First-principles data

transition-state theory on rev-vdW-DF2//r2SCAN+rVV10 gives bis(ethylcyclopentadienyl)ruthenium adsorbed on a full inhibitor layer of benzoic acid (bound by PhCOOH + NH2* → C7H5O2* + NH3; 4.3 per nm²) on amorphous Si3N4, surface groups: 4.3 NH2/nm² + 4.3 NH/nm² (1.16 nm² cell, gas at 10 Pa) (remark: not checked against measurements; one patch of a glass that a learned potential made; the slab has a lower form; with estimated vibrations) a base-10 logarithm of the equilibrium fractional coverage of the intact adsorbate at 250 °C, without reactions of -9.0.
transition-state theory on rev-vdW-DF2//r2SCAN+rVV10 gives MoO2Cl2 adsorbed on a full inhibitor layer of pinacolborane (bound by HBpin + H* → BC6H12O2* + H2; 2.8 per nm²) on a-SiO2 with a surface OH coverage of 4.1 per nm² (1.45 nm² cell, gas at 10 Pa) (remark: not checked against measurements; one patch of a glass that a learned potential made; the reference layer relaxed to a lower form; the slab has a lower form; with estimated vibrations) a base-10 logarithm of the equilibrium fractional coverage of the intact adsorbate at 400 °C, without reactions of -10.5.
transition-state theory on rev-vdW-DF2//r2SCAN+rVV10 predicts that tetrakis(dimethylamido)hafnium adsorbed on a full inhibitor layer of acetylacetone (enol) (bound by Hacac → C5H7O2* + ½ H2; 2.7 per nm²), less one molecule per cell, on pristine Cu(111) (1.48 nm² cell, gas at 10 Pa) (remark: not checked against measurements; the inhibitors move aside, over an unknown barrier; with estimated vibrations) has a base-10 logarithm of the equilibrium fractional coverage of the intact adsorbate at 250 °C, without reactions of -11.7.
transition-state theory on optB88-vdW//r2SCAN+rVV10 predicts that tricarbonyl(trimethylenemethane)ruthenium adsorbed on a full inhibitor layer of ethanol (bound by EtOH → C2H5O* + ½ H2; 6.7 per nm²), less one molecule per cell, on pristine W(110) (1.48 nm² cell, gas at 10 Pa) (remark: not checked against measurements; it binds more strongly between the inhibitors; the reference layer relaxed to a lower form; with estimated vibrations) has a base-10 logarithm of the equilibrium fractional coverage of the intact adsorbate at 250 °C, without reactions of -10.5.